{"compound": "RhTlS2", "space_group": "R3m", "method": "r2SCAN meta-GGA", "C44 [GPa]": 19.16, "ν_VRH": 0.328, "longitudinal acoustic velocity (polycrystalline average) [km s⁻¹]": 3.813, "isotropic aggregate V_S [km s⁻¹]": 1.930, "θ_D^el [K]": 235.7}
{"compound": "CuMn4C2As", "space_group": "P-6m2", "method": "PET-OMat-S (machine-learned potential)", "C44 [GPa]": 46.06, "ν_VRH": 0.354, "longitudinal acoustic velocity (polycrystalline average) [km s⁻¹]": 5.675, "isotropic aggregate V_S [km s⁻¹]": 2.695, "θ_D^el [K]": 403.8}
{"compound": "Zn2YbP2", "space_group": "P-3m1", "method": "MACE-MPA-0 (machine-learned potential)", "C44 [GPa]": 38.28, "ν_VRH": 0.268, "longitudinal acoustic velocity (polycrystalline average) [km s⁻¹]": 4.606, "isotropic aggregate V_S [km s⁻¹]": 2.592, "θ_D^el [K]": 322.0}
{"compound": "Al4CuPd2", "space_group": "R-3m", "method": "SevenNet-0 (machine-learned potential)", "C44 [GPa]": 14.47, "ν_VRH": 0.436, "longitudinal acoustic velocity (polycrystalline average) [km s⁻¹]": 5.075, "isotropic aggregate V_S [km s⁻¹]": 1.714, "θ_D^el [K]": 233.3}
{"compound": "AlTaNb2", "space_group": "P4/mmm", "method": "PET-OMat-S (machine-learned potential)", "C44 [GPa]": 67.57, "ν_VRH": 0.332, "longitudinal acoustic velocity (polycrystalline average) [km s⁻¹]": 5.105, "isotropic aggregate V_S [km s⁻¹]": 2.560, "θ_D^el [K]": 327.9}
{"compound": "Ag5NO4Se", "space_group": "P4/nmm", "method": "MACE-MPA-0 (machine-learned potential)", "C44 [GPa]": 20.71, "ν_VRH": 0.363, "longitudinal acoustic velocity (polycrystalline average) [km s⁻¹]": 3.274, "isotropic aggregate V_S [km s⁻¹]": 1.516, "θ_D^el [K]": 204.2}
{"compound": "BiNaRb2", "space_group": "P6_3/mmc", "method": "PET-MAD-S 1.6 (machine-learned potential)", "C44 [GPa]": 8.03, "ν_VRH": 0.183, "longitudinal acoustic velocity (polycrystalline average) [km s⁻¹]": 2.454, "isotropic aggregate V_S [km s⁻¹]": 1.529, "θ_D^el [K]": 142.1}
{"compound": "NiW4Ta5", "space_group": "P4/mmm", "method": "PET-OMat-S (machine-learned potential)", "C44 [GPa]": 60.05, "ν_VRH": 0.368, "longitudinal acoustic velocity (polycrystalline average) [km s⁻¹]": 4.298, "isotropic aggregate V_S [km s⁻¹]": 1.962, "θ_D^el [K]": 258.0}
{"compound": "Zn4STe3", "space_group": "R3m", "method": "MACE-MPA-0 (machine-learned potential)", "C44 [GPa]": 18.01, "ν_VRH": 0.307, "longitudinal acoustic velocity (polycrystalline average) [km s⁻¹]": 3.788, "isotropic aggregate V_S [km s⁻¹]": 2.000, "θ_D^el [K]": 220.6}
{"compound": "Kr", "space_group": "Fm-3m", "method": "HSE06+D3", "C44 [GPa]": 1.29, "ν_VRH": 0.272}
{"compound": "Ga2AsBi", "space_group": "I-42d", "method": "MACE-MPA-0 (machine-learned potential)", "C44 [GPa]": 30.14, "ν_VRH": 0.293, "longitudinal acoustic velocity (polycrystalline average) [km s⁻¹]": 3.511, "isotropic aggregate V_S [km s⁻¹]": 1.900, "θ_D^el [K]": 207.7}
{"compound": "Sn2Os", "space_group": "Fmmm", "method": "SevenNet-0 (machine-learned potential)", "C44 [GPa]": 11.18, "maximum phonon frequency at Γ (simulation cell) [1/cm]": 171.3, "ν_VRH": 0.412, "longitudinal acoustic velocity (polycrystalline average) [km s⁻¹]": 3.512, "isotropic aggregate V_S [km s⁻¹]": 1.359, "θ_D^el [K]": 167.8}
{"compound": "Mn4MoNb5", "space_group": "P4/mmm", "method": "PET-OMat-S (machine-learned potential)", "C44 [GPa]": 56.94, "ν_VRH": 0.333, "longitudinal acoustic velocity (polycrystalline average) [km s⁻¹]": 6.007, "isotropic aggregate V_S [km s⁻¹]": 3.008, "θ_D^el [K]": 407.1}
{"compound": "Nb4TaC5", "space_group": "I4/m", "method": "PET-OMAD-S (machine-learned potential)", "C44 [GPa]": 103.2, "ν_VRH": 0.285, "longitudinal acoustic velocity (polycrystalline average) [km s⁻¹]": 7.066, "isotropic aggregate V_S [km s⁻¹]": 3.873, "θ_D^el [K]": 577.9}
{"compound": "SnCdPb3Te5", "space_group": "R3m", "method": "PET-OMAD-S (machine-learned potential)", "C44 [GPa]": 26.99, "ν_VRH": 0.322, "longitudinal acoustic velocity (polycrystalline average) [km s⁻¹]": 2.852, "isotropic aggregate V_S [km s⁻¹]": 1.460, "θ_D^el [K]": 154.1}
{"compound": "Rh4ZrHf5", "space_group": "P4/mmm", "method": "PET-OMat-S (machine-learned potential)", "C44 [GPa]": 55.44, "ν_VRH": 0.380}
{"compound": "Sn4PbS5", "space_group": "R-3m", "method": "PET-MAD-S 1.6 (machine-learned potential)", "C44 [GPa]": 41.91, "ν_VRH": 0.288, "longitudinal acoustic velocity (polycrystalline average) [km s⁻¹]": 4.054, "isotropic aggregate V_S [km s⁻¹]": 2.212, "θ_D^el [K]": 250.7}
{"compound": "Li2MnCl4", "space_group": "I-42m", "method": "DFT-LDA", "C44 [GPa]": 9.72, "largest atomic spin magnetic moment [Bohr magnetons]": 4.160, "magnetocrystalline anisotropy energy (positive for an easy axis) [meV atom⁻¹]": -0.002, "K_u [MJ/m³]": -0.012, "local orbital moment on the most magnetic species [Bohr magnetons]": 0.006, "ν_VRH": 0.353}
{"compound": "Sc5Pt4In", "space_group": "P4/mmm", "method": "PET-OMat-S (machine-learned potential)", "C44 [GPa]": 51.16, "ν_VRH": 0.333, "longitudinal acoustic velocity (polycrystalline average) [km s⁻¹]": 4.111, "isotropic aggregate V_S [km s⁻¹]": 2.056, "θ_D^el [K]": 257.1}
{"compound": "AuAlGeSe4", "space_group": "I-4", "method": "PET-OMAD-S (machine-learned potential)", "C44 [GPa]": 27.24, "ν_VRH": 0.269, "longitudinal acoustic velocity (polycrystalline average) [km s⁻¹]": 3.302, "isotropic aggregate V_S [km s⁻¹]": 1.856, "θ_D^el [K]": 213.0}
{"compound": "Ta2Li2Se3S", "space_group": "P3m1", "method": "PET-OMAD-S (machine-learned potential)", "C44 [GPa]": 41.11, "ν_VRH": 0.236, "longitudinal acoustic velocity (polycrystalline average) [km s⁻¹]": 4.158, "isotropic aggregate V_S [km s⁻¹]": 2.443, "θ_D^el [K]": 313.9}
{"compound": "Al2Ga2As3Sb", "space_group": "P3m1", "method": "PET-OMat-S (machine-learned potential)", "C44 [GPa]": 28.93, "ν_VRH": 0.249, "empirical-model Hv [GPa]": 5.105, "longitudinal acoustic velocity (polycrystalline average) [km s⁻¹]": 4.763, "isotropic aggregate V_S [km s⁻¹]": 2.754, "θ_D^el [K]": 310.7}
{"compound": "Fe3CoPdMn", "space_group": "P3m1", "method": "PET-OMat-S (machine-learned potential)", "C44 [GPa]": 51.42, "ν_VRH": 0.318, "longitudinal acoustic velocity (polycrystalline average) [km s⁻¹]": 4.814, "isotropic aggregate V_S [km s⁻¹]": 2.487, "θ_D^el [K]": 356.9}
{"compound": "Au3Zr2Y", "space_group": "P4/mmm", "method": "PET-OMAD-S (machine-learned potential)", "C44 [GPa]": 33.56, "ν_VRH": 0.435}